Computed values

Formula	Space group	Theory	Remark	Excess enthalpy over a mechanical mixture of Cmcm PtSeO₄ and Cmcm PtSO₄ [meV atom⁻¹]
Pt₄SeS₃O₁₆	No. 44	DFT-HSE06	doubtful: the cell and its end members may not have kept one structure	1.845